Calculations on gaseous TaS2 (name: tantalum disulfide) with binary-encounter-Bethe (BEB) theory on Hartree-Fock orbitals with an ωB97M-V threshold (remark: not checked against measurements; Hartree-Fock's electronic state may differ from DFT's) yield a maximum total ionisation cross section by electron impact of 13.2 Å² and a peak position of the electron-impact ionization cross section of 57 eV.

Calculations on an unsupported 8-cation-layer (011) slab cleaved from ferroelectric o-ZrO₂ (Pca21) (polar c axis, coverage of 5 H₂O per 38 Å² on each face) with r2SCAN+rVV10 (remark: not checked against measurements) yield a ⟨d(M–OH)⟩ for μ_3-OH on the P+ face of 2.26 Å, an average net Bader charge of 3-fold cation-coordinated OH at the positive polar surface of -0.69 e, a mean Bader charge of H2O bound to no cations (at the polarization's positive face) of -0.01 e, a ⟨d(M–H₂O)⟩ for H₂O bound to 1 cation on the P+ face of 2.32 Å and an average net Bader charge of 1-fold cation-coordinated H₂O at the positive polar surface of -0.02 e.